Computed values

Calculations on tetragonal CuHSiYb (P4/nmm, #129) with DFT-PBE yield a volume of 13.9 Å³/atom.
With r²SCAN+rVV10, we obtain for orthorhombic As2Ba2Zn (Ibam, #72) a density of 5.39 g/cm³, an energy above competing phases of -57 meV/atom and a cohesive energy of 3.62 eV/atom.